Computed values

| Crystal | Symmetry | Functional | Result |
|---|---|---|---|
| AcRu2Si2 | I4/mmm | r²SCAN | electrons per atom (filled shells, Si 3p) 2.6; band centre from the Fermi level (filled shells, Si 3p) -3.34 eV |
| Ta$_{3}$TeBr$_{4}$Cl$_{3}$ | P3m1, #156 | r2SCAN+rVV10 | electrons per atom (filled shells, Br 4p) 5.3; band centre from the valence band top (filled shells, Br 4p) -3.71 eV; electrons per atom (filled shells, Cl 3p) 5.2; band centre from the valence band top (filled shells, Cl 3p) -5.19 eV |
| Mn$_{3}$Sb(PO$_{4}$)$_{4}$ | Cm, #8 | r2SCAN+U | electrons per atom (filled shells, P 3p) 1.0; band centre from the Fermi level (filled shells, P 3p) -6.81 eV; electrons per atom (filled shells, O 2p) 5.0; band centre from the Fermi level (filled shells, O 2p) -4.68 eV |
| PdAuTe$_{4}$ | P2/m, #10 | r2SCAN+rVV10 | electrons per atom (filled shells, Te 5p) 4.1; band centre from the Fermi level (filled shells, Te 5p) -3.52 eV |
| Ca8In2Sn | C2/m | r²SCAN | electrons per atom (filled shells, Sn 5p) 4.4; band centre from the Fermi level (filled shells, Sn 5p) -2.00 eV |
| palladium gold telluride (Pd5AuTe) | P4/mmm | r²SCAN | electrons per atom (filled shells, Te 5p) 3.9; band centre from the Fermi level (filled shells, Te 5p) -5.15 eV |
| RbSc$_{3}$F$_{10}$ | Pmma, #51 | r²SCAN | electrons per atom (filled shells, Rb 4p) 6.0; band centre from the valence band top (filled shells, Rb 4p) -6.95 eV; electrons per atom (filled shells, Sc 3d) 1.0; band centre from the valence band top (filled shells, Sc 3d) -2.62 eV; electrons per atom (filled shells, F 2p) 5.6; band centre from the valence band top (filled shells, F 2p) -1.84 eV |
| Bi$_{2}$CoGaO$_{6}$ | Cm, #8 | r2SCAN+U | electrons per atom (filled shells, Bi 6s) 1.8; band centre from the valence band top (filled shells, Bi 6s) -8.44 eV; electrons per atom (filled shells, Bi 6p) 1.3; band centre from the valence band top (filled shells, Bi 6p) -3.58 eV; electrons per atom (filled shells, Co 3d) 6.9; band centre from the valence band top (filled shells, Co 3d) -4.40 eV |
| Li$_{2}$PaWO$_{6}$ | P$\bar{1}$, #2 | r²SCAN | electrons per atom (filled shells, Pa 6d) 1.6; band centre from the Fermi level (filled shells, Pa 6d) -6.37 eV; electrons per atom (filled shells, Pa 5f) 1.5; band centre from the Fermi level (filled shells, Pa 5f) -4.74 eV; electrons per atom (filled shells, W 5d) 3.3; band centre from the Fermi level (filled shells, W 5d) -6.21 eV |
| LiCa$_{2}$Ge$_{3}$ | Pnnm, #58 | r²SCAN | electrons per atom (filled shells, Ge 4s) 1.5; band centre from the Fermi level (filled shells, Ge 4s) -8.41 eV; electrons per atom (filled shells, Ge 4p) 3.5; band centre from the Fermi level (filled shells, Ge 4p) -2.39 eV |
| RbTl$_{2}$YI$_{6}$ | R3, #146 | r2SCAN+rVV10 | electrons per atom (filled shells, Rb 4p) 6.0; band centre from the valence band top (filled shells, Rb 4p) -10.14 eV; electrons per atom (filled shells, Tl 6s) 2.0; band centre from the valence band top (filled shells, Tl 6s) -3.87 eV; electrons per atom (filled shells, Tl 6p) 0.9; electrons per atom (filled shells, Y 4d) 1.7 |
| Ba2US6 | P42/nmc | r2SCAN+rVV10 | electrons per atom (filled shells, Ba 5p) 6.0; band centre from the valence band top (filled shells, Ba 5p) -13.32 eV; electrons per atom (filled shells, U 6d) 2.5; electrons per atom (filled shells, U 5f) 2.9; band centre from the valence band top (filled shells, U 5f) -1.00 eV; electrons per atom (filled shells, S 3p) 4.6 |